First-principles data

Task: estimate the RPBE at r2SCAN's lattice result for Si incorporated on the Ga sublattice neighboring Zn incorporated on the Ga sublattice in GaN (q = 0, point group C1).
Answer: interatomic distance d_Si–N from the defect Si, averaged over 4 adjacent N atoms 1.778 Å